First-principles data

Within HSE06, the (021) surface of LiBS2O8 [Pc] (ending in 2 O (out of 3 O) over half a plane of O and O, from the bulk band edges) is found to have an ionization energy of 10.31 eV. the (010) BaRuO4 surface [P2_1/c, No. 14] (outermost layer a half layer of O, subsurface O, BaRuO, O, O, BaRuO, O, 2 O and O, from the bulk band edges) was studied in HSE06, where its ionization energy equals 6.25 eV. Within HSE06, the (111) face of thorium oxide (ThO2) [Fm-3m, No. 225] (outermost layer O, subsurface Th, from the bulk band edges) is found to have an ionization energy of 6.97 eV. The (100) face of ammonium tetrafluoroaluminate (NH4AlF4) [P4_2/mbc, No. 135] (outermost layer F, subsurface H, from the bulk band edges) was studied in HSE06, where its ionization energy equals 10.46 eV. The (0001) face of CGT (CrGeTe3) [R-3, No. 148] (outermost layer 3 Te, subsurface Ge, from the bulk band edges) was studied in HSE06, where its ionization energy equals 5.38 eV. Within r²SCAN, the (001) surface of ZnTa2O6 [P42/mnm] (ending in half a plane of ZnO2 over Ta, from the bulk band edges) is found to have an ionization energy of 7.06 eV. Within HSE06, the (110) antifluorite rubidium sulphide surface (outermost layer Rb2S, subsurface Rb2S, from the bulk band edges) is found to have an ionization energy of 4.00 eV. the (010) IrP3O9 surface [P-1, No. 2] (outermost layer a half layer of O, subsurface a half layer of Ir, a half layer of O and O, from the bulk band edges) was studied in r²SCAN, where its ionization energy equals 7.92 eV. Within r²SCAN+rVV10, the (101) cadmium tin diphosphide chalcopyrite surface (outermost layer a half layer of P, subsurface Cd, P and Sn, from the bulk band edges) is found to have an ionization energy of 4.89 eV. Within HSE06, the (102) face of tellurium(IV) fluoride (TeF4) [P2_12_12_1, No. 19] (outermost layer F, subsurface 2 F, F and Te2F3, from the bulk band edges) is found to have an ionization energy of 9.06 eV. the (111) YSc5N6 surface [C2/m, No. 12] (outermost layer Sc2N2, subsurface Sc2N2, from the bulk band edges) was studied in r²SCAN, where its ionization energy equals 3.86 eV. Within r²SCAN+rVV10, the (001) C10H14CdN4O4 surface [P-1, No. 2] (outermost layer H, subsurface H and H, from the bulk band edges) is found to have an ionization energy of 5.89 eV. The (0001) surface of La2MgVO6 [R-3] (ending in Mg over LaO3, from the bulk band edges) was studied in HSE06, where its ionization energy equals 3.10 eV. Within HSE06, the (101) face of strontium oxyorthosilicate (Sr3SiO5) [P4/ncc, No. 130] (outermost layer a half layer of O, subsurface O, from the bulk band edges) is found to have an ionization energy of 5.78 eV. Within HSE06, the (10-1) Sr2FeTaO6 surface [P2_1/c, No. 14] (outermost layer a half layer of O, subsurface a half layer of O and O, from the bulk band edges) is found to have an ionization energy of 7.37 eV. Within HSE06, the (011) Sc2TeSe2 surface [Immm, No. 71] (outermost layer Se, subsurface Sc, from the bulk band edges) is found to have an ionization energy of 5.72 eV. The (100) surface of perovskite KNiF3 [Pm-3m] (ending in NiF2 over KF, from the bulk band edges) was studied in r²SCAN+U, where its ionization energy equals 7.36 eV. Within HSE06, the (010) face of gallium metaphosphate (GaP3O9) [P2_1/c, No. 14] (outermost layer O, subsurface PO, from the bulk band edges) is found to have an ionization energy of 10.69 eV. the (001) Ti2Pt2GaSb surface [I-42d, No. 122] (outermost layer a half layer of Pt, subsurface Ti2GaSb, from the bulk band edges) was studied in r²SCAN, where its ionization energy equals 4.73 eV. the (20-1) Ba2Sb2O2Se3 surface [C2/m, No. 12] (outermost layer Se, subsurface Sb, from the bulk band edges) was studied in r²SCAN+rVV10, where its ionization energy equals 4.51 eV. Within r²SCAN, the (11-20) face of IGZO (ZnInGaO4) [R3m, No. 160] (outermost layer ZnInGaO4, subsurface ZnInGaO4, from the bulk band edges) is found to have an ionization energy of 6.10 eV. the (010) Zn2TeS surface [Cm, No. 8] (outermost layer Zn2TeS, subsurface Zn2TeS, from the bulk band edges) was studied in r²SCAN, where its ionization energy equals 5.39 eV. The (11-20) surface of Al7S10 [R32] (ending in S over 2 S, from the bulk band edges) was studied in HSE06, where its ionization energy equals 6.67 eV. The (102) surface of chalcostibite CuSbS2 [Pnma] (ending in S over 2 Cu, from the bulk band edges) was studied in HSE06, where its ionization energy equals 5.45 eV. In the lab, CuSbS2 (Pnma) shows an ionisation energy of 4.98 eV (surface cleaned in vacuo, no thermal treatment, Sb- and S-rich surface, XPS).